Simulation summary

crystal; space group; method; mean interband ε2 from 800 to 2500 nm
Sn4PtIrBa2; Amm2; r2SCAN; 21